Calculated properties

With LDA, we obtain for Sc2Co4BCSi2 (Amm2) a mean atomic volume of 11.0 Å^3/atom.
With HSE06+D3, we obtain for AuAsS2 (Pm) an avg. NN distance at the As site (4 neighbors) of 2.263 angstrom.
Calculations on Pt3TeS2Se3 (Cm) (-2% uniaxial strain along [010]) with r2SCAN+D3(BJ) yield a mean atomic volume of 21.2 Å^3/atom.
With GGA-PBEsol, we obtain for Li2GeSSe2 (Imm2) a mean atomic volume of 21.8 Å^3/atom.